## Pd6Sn2Ge [P-62m], 119Sn Mössbauer spectrum
r²SCAN results
isomer shift (IS) at the Sn site relative to CaSnO3 or SnO2: 1.62 mm/s
nuclear quadrupole splitting of Sn: -1.00 mm/s
EFG tensor eigenvalue V_zz for Sn: 12.1 ×10²¹ V/m²
EFG asymmetry (Sn): 0.00

## PtCr2Te6 [P-31m]
r2SCAN+rVV10 results
Fermi-level DOS projected onto Pt 5d orbitals (per eV per Pt atom): 0.16
Fermi-level DOS projected onto Cr 3d orbitals (per eV per Cr atom): 0.28
Fermi-level DOS projected onto Te 5s orbitals (per eV per Te atom): 0.008
Fermi-level DOS projected onto Te 5p orbitals (per eV per Te atom): 0.52

## Y6Au2Zn [Immm]
r²SCAN results
absorption cross section per particle volume (C_abs/V) for a small sphere immersed in water, 400 to 700 nm: 24 μm²/μm³
absorption cross section per particle volume (C_abs/V) for a small sphere immersed in water, 700 to 1350 nm: 5.6 μm²/μm³

## TaWB2 [Pmc21]
r²SCAN results
interband ε_2 at 0.5 eV: 81
interband ε_2 at 0.75 eV: 68
interband ε_2 at 1 eV: 37
interband ε_2 at 1.25 eV: 26
interband ε_2 at 1.5 eV: 23
interband ε_2 at 2 eV: 15